{"compound": "monoclinic ordered Ge0.5Si0.5O2", "space_group": "Cm", "system": "ordered, space group Cm, 50% unlike pairs", "method": "HSE06", "calculated bandgap [eV]": 5.90}
{"compound": "ordered MoSe1.5Te0.5", "system": "ultrathin sheet", "method": "HSE06", "calculated bandgap [eV]": 1.83}